First-principles data

| formula | symmetry | theory | remark | ΔEf [eV per atom] |
|---|---|---|---|---|
| Au3TaTe4 (gold tantalum telluride) | P-43m, No. 215 | r2SCAN | doubtful: two programs disagree under PBEsol | -0.26 |